Computed values

| crystal | symmetry | case | theory | work function [eV] |
|---|---|---|---|---|
| NbRu | Immm | (123) surface | DFT-r2SCAN | 4.43 |
| rhombohedral Mo3Te4 | R-3 | (01-12) facet | RPBE | 4.98 |
| rhombohedral Hf2AsTe2 | R-3m | (0001) facet | r2SCAN+D4 | 4.83 |
| chromium gallium carbide MAX phase | - | (10-10) facet | DFT-PBEsol | 4.48 |
| Co4RuGa | C2/m | (001) surface | DFT-r2SCAN | 4.44 |
| cubic ReSi (rhenium monosilicide) | P2_13 | (210) facet | DFT-r2SCAN | 4.87 |
| hexagonal Ni3Ta4 | P6/mmm | (10-11) facet, spin-unpolarized | DFT-PBEsol | 3.83 |
| monoclinic In3Rh7 | P2_1/m | (010) facet | DFT-r2SCAN | 4.73 |
| In2Bi | P63/mmc | (0001) surface | RPBE | 3.80 |
| hexagonal BiZnK | P-6m2 | (0001) facet | RPBE | 1.72 |
| orthorhombic NiY3 | Pnma | (110) facet | DFT-r2SCAN | 3.31 |
| tetragonal Pt8Hf | I4/mmm | (110) facet | DFT-r2SCAN | 5.38 |
| trigonal CuRh3Ti2 | P-3m1 | (10-14) facet | DFT-r2SCAN | 4.57 |
| orthorhombic WZrSi | Pnma | (210) facet | DFT-r2SCAN | 4.41 |
| orthorhombic Zn3Gd | Pnma | (112) facet | DFT-r2SCAN | 3.72 |
| tetragonal AlPt3Fe2 | P4/mmm | (103) facet | DFT-r2SCAN | 4.86 |